First-principles data

DFT (PBEsol) predicts that NiTi3Si4 in Pm has a ⟨d⟩ from the Ni site to its 7 NNs of 2.444 Å.